amorphous oxide of In and Ga in the atomic ratio 1:5, O atom (bonded to 3 Ga at 1.84 to 1.92 Å), defect-free, melt-quenched sample 6 by r²SCAN with semicore states (remark: such values missed their lab check; a learned potential made the glass) => nuclear quadrupole coupling constant C_Q of ¹⁷O 6.36 MHz
amorphous In-Ga-Zn oxide (In:Ga:Zn = 3:1:1), O atom (bonded to 2 In and 2 Ga; 3.60 Å from the defect) at an O vacancy with one H 2.2 Å away (charge -1; as H on metal; the missing O was bonded to 2 In and 1 Zn; the metals nearest to the vacant site are In at 1.6 Å, Zn at 1.7 Å, In at 2.4 Å, Ga at 3.3 Å and In at 3.5 Å) by HSE06 on r²SCAN geometries (remark: such values missed their lab check; a learned potential made the glass; it may ionize in a larger cell; metals trap two of the electrons, and in HSE06 such forms are almost never as stable as charge +1; the sign means little, as η is near 1) => nuclear quadrupole coupling constant C_Q of ¹⁷O -1.63 MHz
amorphous InGaZnO_x (In/Ga/Zn molar ratio 2/3/1), O atom (bonded to 3 In and 1 Zn; 2.94 Å from the defect) at an O vacancy (charge +2; the missing O was bonded to 2 In, 1 Ga and 1 Zn; nearest metals In at 2.0 Å, Zn at 2.0 Å, In at 2.4 Å, Ga at 2.6 Å and Ga at 3.6 Å) by LAK on r²SCAN geometries (remark: such values missed their lab check; a learned potential made the glass) => nuclear quadrupole coupling constant C_Q of ¹⁷O -3.79 MHz
amorphous oxide of In and Ga in the atomic ratio 2:1, O atom (bonded to 4 In at 2.11 to 2.53 Å), defect-free, melt-quenched sample 4 by LAK on r²SCAN geometries (remark: such values missed their lab check; a learned potential made the glass) => nuclear quadrupole coupling constant C_Q of ¹⁷O 2.52 MHz